Simulation summary

1. silicon-I, F–Au complex (F_i–Au_Si), charge -1, spin 1/2, about Cs symmetry, nucleus: Au with 3 Si at 2.34 to 2.43 Å and 1 F at 2.47 Å, part of the defect, 2.43 Å from the atom with the most spin: r2SCAN on HSE06 geometries (remark: transition-metal guests' couplings missed their lab check; sensitive to the k-mesh; the orbital term is left out, and may be large) A_iso(¹⁹⁷Au) -47.1 MHz, dipolar part T of the ¹⁹⁷Au hyperfine coupling (A∥ = a_iso + 2T) 17.0 MHz